Calculations on SrEuMnO4 in I4mm, No. 107 with r2SCAN+U yield a magnetisation of 0.39 T and a spin polarisation at Fermi level of 88 %.

With r2SCAN, we obtain for Sr3Ni4Ge4 in I-43m, No. 217 an electrons per atom (filled shells, Ni 3d) of 8.9, a band centre from the Fermi level (filled shells, Ni 3d) of -2.24 eV, an electrons per atom (filled shells, Ge 4s) of 1.6, a band centre from the Fermi level (filled shells, Ge 4s) of -8.90 eV, an electrons per atom (filled shells, Ge 4p) of 3.5 and a band centre from the Fermi level (filled shells, Ge 4p) of -2.83 eV.

With r2SCAN, we obtain for HfGaSi in Cmcm, No. 63 a states at the Fermi level of 0.36 per eV per atom.

With HSE06, we obtain for KTi2F7 in P2/m, No. 10 a computed least direct gap of 3.13 eV.

Calculations on LiYRuH6 in F-43m with r2SCAN yield a volume of 9 Å³/atom.

With r2SCAN, we obtain for Sc6CoBi2 in P-62m, No. 189 a mean Bader charge (Sc) of 1.27 e, a mean Bader charge (Co) of -3.43 e and a mean Bader charge (Bi) of -2.08 e.

With r2SCAN with spin–orbit coupling, we obtain for LuY7O12 in I212121, No. 24 a valence spin splitting of 29 meV and a conduction spin splitting of 0.00 meV.

With r2SCAN, we obtain for Sc4RhZn3 in Pmmm, No. 47 a mean Bader basin volume (Sc) of 11.7 Å³, a mean Bader basin volume (Rh) of 26.8 Å³ and a mean Bader basin volume (Zn) of 23.4 Å³.

With r2SCAN+rVV10, we obtain for AuRhTe4 in C2/m a permittivity at 633 nm (ε1) of -7.8 and a permittivity at 633 nm (ε2) of 26.

With r2SCAN, we obtain for Li2Ce2O2TeSe in P4mm, No. 99 an electron mass (in the ab plane) of 2.2 m_e.

Calculations on Tl3InSe2 in C2/m, No. 12 with HSE06 yield a computed band gap of 0.0 eV.

With r2SCAN, we obtain for La2Pd4Zn3Al in P-4m2, No. 115 a mean Bader basin volume (La) of 22.3 Å³, a mean Bader basin volume (Pd) of 23.4 Å³, a mean Bader basin volume (Zn) of 15.0 Å³ and a mean Bader basin volume (Al) of 10.6 Å³.